Simulation summary

DFT (PBEsol) gives L21 Pd2MnGe a lowest Γ-point phonon frequency excluding acoustic modes (imaginary reported as negative) of 105.0 cm-1. PET-MAD-S 1.6 (machine-learned potential) predicts that CdCu2SiSeTe3 (space group #8) (uniaxial strain ε = -3% along [100]) (remark: without LO-TO splitting) has a highest Γ-point phonon frequency of 367 cm-1. BLYP predicts that MnSr2O2F2 (space group #139) (remark: not the ground state; doubtful: it includes the strain energy of another functional's geometry) has a formation energy of -3.00 eV per atom. DFT (PBEsol) gives HfAu2Mg (space group P4/mmm) an in-plane ρλ product of 7.451 10⁻¹⁶ Ω m² and an out-of-plane (c-axis) ρλ product of 12.16 10⁻¹⁶ Ω m².